Formula & System & Functional & Remark & Result \\
\hline
gallium at the Σ9 (221)[11̄0] symmetric tilt grain boundary in bcc molybdenum & one solute atom per 0.89 nm² & GGA-PBEsol & the same calculation in r2SCAN missed its lab check & E_seg at the most favorable segregation site, relative to a substitutional site in bulk Mo (negative if bound) -0.81 eV \\
Ga at the coincidence interface of Mo(110) with β-Si3N4(0001) & one solute atom per 1.05 nm², matched at 15:2 surface cells, rotated by 19.5°, Si3N4 strained by 3.6% and 1.5% & GGA-PBEsol & not checked against measurements; an idealized interface, with no sites tried inside the Si3N4 & E_seg at the most favorable segregation site, relative to a substitutional site in bulk Mo (negative if bound) -0.55 eV \\
Zr segregated to the coincidence interface between Mo(110) and Ru(0001) & one solute atom per 1.05 nm², matched at 15:16 surface cells, rotated by 24.7°, Ru strained by 3% and 0.9% & GGA-PBEsol & not checked against measurements; an idealized interface, with no sites tried inside the Ru & E_seg at the most favorable segregation site, relative to a substitutional site in bulk Mo (negative if bound) -0.36 eV \\
La at the Mo(001)/TiN(001) coincidence interface & one solute atom per 0.79 nm², matched at 8:9 surface cells, rotated by 45°, TiN strained by -0.7% and -0.7% & r²SCAN & not checked against measurements; an idealized interface, with no sites tried inside the TiN & E_seg at the most favorable segregation site, relative to a substitutional site in bulk Mo (negative if bound) -3.19 eV \\
magnesium at the coincidence boundary joining the (110) planes of molybdenum and body-centred cubic tantalum & substituting on the most open Mo site, one solute atom per 0.63 nm², matched at 9:8 surface cells, rotated by 19.5°, Ta strained by 1.1% and 1.1% & r²SCAN & not checked against measurements; an idealized interface, with no sites tried inside the Ta; an atom of the conductor has entered the other material & segregation energy from substitutional solution in bulk molybdenum (negative when the solute is bound) 0.46 eV \\
P segregated to the coincidence interface between Mo(110) and Ti(0001) & substituting for Mo 1.2 Å from the interface plane, one solute atom per 1.05 nm², matched at 15:14 surface cells, rotated by 0.4°, Ti strained by 1.4% and -0.6% & r²SCAN & not checked against measurements; an idealized interface, with no sites tried inside the Ti; the partner has distorted & segregation energy from substitutional solution in bulk molybdenum (negative when the solute is bound) -1.03 eV \\